Computed values

According to PET-OMAD-S (machine-learned potential), ordered Sc0.6Ga0.4N in C2/m, monoclinic has a bulk modulus of 210 GPa.
According to GGA-PBEsol, YAl3O6 in R3, rhombohedral has a volume of 9.6 Å³/atom.
According to rev-vdW-DF2, HfNbTi2O8 in Pmmm, orthorhombic (under 16 GPa pressure) has a density of states within about 0.4 eV of the Fermi level of 0.363 states/eV per atom.
At the WC level, Nb2VN3 in Immm (at 1.5 GPa) shows a computed band gap of 0.00 eV.
At the PBE+D3(BJ) level, LiAgSe in F-43m, cubic (using the LiAgS cell parameters) shows a Poisson's ratio (Hill average) of 0.430, a longitudinal speed of sound in a polycrystal of 4.232 km/s, a transverse speed of sound in a polycrystal of 1.478 km/s and an elastic Debye temperature of 194.4 K.
According to GGA-PBEsol, ordered Ge0.5Si0.5O2 in P321, trigonal (+2% strain along [0001], no Poisson relaxation) has a mean distance to the nearest neighbour of 1.686 Å, a shortest distance from Si to its first shell of neighbours of 1.632 Å and a longest distance from Si to its first shell of neighbours of 1.633 Å.
According to LDA, PdPt3Si4 in Amm2 (remark: doubtful: it includes the strain energy of another functional's geometry) has an energy of formation of -0.63 eV/atom.
According to PET-OMAD-S (machine-learned potential), Ga3AlO6 in Cm (-1.2% uniaxial strain along [010]) has an energy relative to the unstrained cell of 1.341 meV/atom and a uniaxial stress, positive in tension of -3.503 GPa.
According to PET-OMat-S (machine-learned potential), CuFeP in P-62m, hexagonal has a volume of 11.9 Å³/atom.
At the GGA-PBEsol level, PdNiGe2 in Pmn21 (+0.75% biaxial strain in the (001) plane) shows a density of states within about 0.2 eV of the Fermi level of 0.269 states/eV per atom, an energy relative to the unstrained cell of 1.067 meV/atom and a mean in-plane stress, positive in tension of 1.590 GPa.
At the LDA level, ordered Sn0.75Si0.25O2 in Immm, orthorhombic shows a computed band gap of 1.17 eV.
At the LDA level, ordered YIn0.5Ga0.5Se3 in P-6m2, hexagonal (under 16 GPa pressure) shows a computed band gap of 0.00 eV.
At the GGA-PBE level, LaPb3 in Pm-3m, cubic (using the LaSn3 cell parameters) shows a lowest optical phonon at the zone centre (negative if imaginary) of 67.95 cm⁻¹.
At the optB88-vdW level, CdO (cadmium oxide) in P42/mnm, tetragonal shows a shear modulus (Hill average) of 9.87 GPa, a Young's modulus (Hill average) of 28.49 GPa, an energy relative to the zinc blende structure of 21.57 meV/atom and a Poisson's ratio (Hill average) of 0.443.
According to GGA-PBEsol, InSc3O6 in Cm, monoclinic has a mean distance from the Sc site to its first shell of neighbours of 2.115 Å.
At the PBE+D3(BJ) level, InSb3Se2Te4 in Cm, monoclinic shows a shortest distance from Se to its first shell of neighbours of 2.777 Å and a longest distance from Se to its first shell of neighbours of 2.846 Å.